a (100)-oriented Al4Au3Th2Si2 surface (Cmmm) was studied in r2SCAN, where its surface energy equals 1.39 J/m².
Within r2SCAN, a (2-1-13)-oriented ZrLi2TeO6 surface (R3) is found to have a surface energy of 1.44 J/m².
The (110) surface of Y12Pd6Al (Im-3) was studied in r2SCAN, where its surface energy equals 1.14 J/m².
The (332) surface of In2Ga (I4/mcm) was studied in r2SCAN+rVV10, where its surface energy equals 0.57 J/m².
Within r2SCAN, the (10-10) surface of NaCaBi (P-62m) is found to have a surface energy of 0.61 J/m².
Within r2SCAN, a (101)-oriented VCdO3Cl surface (Pnma) is found to have a surface energy of 0.42 J/m².
a (311)-oriented double perovskite InBa2SbO6 surface was studied in r2SCAN (remark: may be polar), where its surface energy equals 1.35 J/m².
a (302)-oriented InCd11 surface (Amm2) was studied in r2SCAN, where its surface energy equals 0.46 J/m².
The (001) surface of Mn3Fe (Immm) was studied in r2SCAN+rVV10, where its surface energy equals 2.48 J/m².
Within r2SCAN+rVV10, a (301)-oriented surface of indium arsenide (InAs) (P42/mnm) is found to have a surface energy of 0.57 J/m². As measured, InAs (F-43m) has a surface energy of 0.43 J/m² (single crystal, (110) face, indentation).
Within r2SCAN, a (111)-oriented Sc2SrS4 surface (Pnma) is found to have a surface energy of 0.83 J/m².
a (111)-oriented HgAg2GeTeS3 surface (Cm) was studied in r2SCAN, where its surface energy equals 0.27 J/m².
Within r2SCAN, a (100)-oriented Ga3In2As3S3 surface (Pmm2) is found to have a surface energy of 0.57 J/m².
a (001)-oriented Sn2GeSi surface (I-42d) was studied in r2SCAN, where its surface energy equals 0.91 J/m².
Within r2SCAN, the (001) surface of LaFe2Al10 (Cmcm) is found to have a surface energy of 1.22 J/m².
a (012)-oriented AuSrBaSi3 surface (Fmmm) was studied in r2SCAN, where its surface energy equals 0.79 J/m².